Computed values

crystal; system; theory; remark; work function of the uncoated surface [eV]
bare Ta(110) surface; ordered monolayer of the amine C6H7N (R-NH2 → RNH2*, R = phenyl), Γ = 5.21 molecules nm⁻², 2/cell; BEEF-vdW on rev-vdW-DF2 geometries; not checked against measurements; 5.01
bare Ru(10-10); ordered monolayer of the carboxylic acid C13H26O2 (R-COOH → RCOO* + ½ H2, R = dodecyl), 3.49 molecules per nm², 2 per cell; optB88-vdW on rev-vdW-DF2 geometries; "not checked against measurements; noisy by about 0.05 eV"; 5.04
bare Al(111) surface; ordered monolayer of the carboxylic acid C3H6O2 (R-COOH → RCOO* + ½ H2, R = ethyl), Γ = 4.84 molecules nm⁻², 1/cell; BEEF-vdW on rev-vdW-DF2 geometries; not checked against measurements; 4.32
bare Ir(111); ordered monolayer of the amine C10H6F17N (R-NH2 → RNH2*, R = 1H,1H,2H,2H-perfluorodecyl), 2.24 molecules per nm², 1 per cell; r2SCAN+rVV10 on rev-vdW-DF2 geometries; not checked against measurements; 5.64